With LAK on r²SCAN geometries, we obtain for a Zn atom (bonded to 5 O; 2.51 Å from the defect) at an O vacancy holding two H (charge +2; as one H on metal and a hydroxyl; the missing O was bonded to 1 In, 1 Ga and 1 Zn; nearest metals In at 2.0 Å, Ga at 2.0 Å, Zn at 2.5 Å, Zn at 2.9 Å and Ga at 2.9 Å) in InGaZnO4 quenched into the amorphous state at 3 K ps⁻¹ (remark: such values missed their lab check; a learned potential made the glass) a ⁶⁷Zn C_Q of 11.8 MHz.